First-principles data

Q: What does r2SCAN on r2SCAN+rVV10 geometries give for a surface Co atom (bonded to H and 9 Co; level with the adsorbate-free surface's top heavy atom; one of 2 alike) beside the adsorbed product of the step BH3 → BH2* + H* on bare Co(0001) (coverage 1.19 per nm²) (remark: the product may have lower forms)?
A: The ground-state QTAIM charge of Co is 0.06 e, the final-state Bader charge of Co, including the core-hole charge is -0.06 e, the on-site spin magnetic moment μs of Co (ground state, no core hole) is 1.82 Bohr magnetons and the local spin moment of Co in the presence of the core hole is 0.48 Bohr magnetons.

Q: What does DFT-r2SCAN give for an extra Co atom in hydrogenated amorphous silicon carbonitride (SiCN:H) with 21% H (charge 0, mean over cells' lowest sites) (remark: the glass is a bond-switching model; the guest binds to a flaw of the glass in some cells)?
A: The Bader charge of Co is 0.24 e and the total spin moment of the cell is 1 Bohr magnetons.

Q: What does DFT-r2SCAN give for cobalt diffusing by the vacancy mechanism in Au (Fm-3m, No. 225) (substitutional on the Au site, paired with V_Au)?
A: The Bader charge of Co in the lowest-energy configuration is 0.66 e, the Co magnetic moment in the lowest-energy configuration is 2.06 Bohr magnetons, the relaxation volume in the lowest-energy state is -11.1 Å^3 and the d_min(Co-Au) in the lowest-energy configuration is 2.85 Å.

Task: estimate the DFT-r2SCAN result for an Co atom inserted into amorphous MgAl2O4 (in charge state 0, mean value across supercells) (remark: a learned potential made the glass; charge or spin leaves the guest in some cells).
Answer: Q_Bader(Co) at the saddle point of the migration path 0.35 e, total magnetization at the diffusion saddle point 2 Bohr magnetons, distance between Co and the closest neighboring atom in the activated state of migration 2.02 Å and glass strain energy at the top of the migration barrier 1.94 eV

Q: What does DFT-r2SCAN give for one extra Co atom in a BPSG network with three B and two P to every 14 Si (charge state q = +1, lowest-energy site per supercell, averaged over supercells) (remark: the glass is a bond-switching model)?
A: The Bader charge of Co is 0.83 e and the total spin moment of the cell is 2 Bohr magnetons.

Q: What does r2SCAN on r2SCAN+rVV10 geometries give for a Co atom (bonded to 7 C) of intact adsorbed CoCp(CO)2 on clean anatase TiO2(101) (0.86 nm⁻² coverage)?
A: The ground-state QTAIM charge of Co is 0.58 e, the final-state Bader charge of Co, including the core-hole charge is 0.48 e and the screening electrons gained by the adsorbate with the core hole (Bader count, which overstates charge transfer) is 0.10.

Q: What does r2SCAN on r2SCAN+rVV10 geometries give for a Co atom (in C11H10Co2O5; bonded to 5 C, and to Cu of the surface) of the adsorbed product of the step CCTBA → CO* + C11H10Co2O5* (CCTBA dissociates at its Co-C bond) on adsorbate-free Cu(111) (1.14 nm⁻² coverage) (remark: the product may have lower forms)?
A: The ground-state QTAIM charge of Co is 0.50 e, the final-state Bader charge of Co, including the core-hole charge is 0.39 e and the screening electrons gained by the adsorbate with the core hole (Bader count, which overstates charge transfer) is 0.92.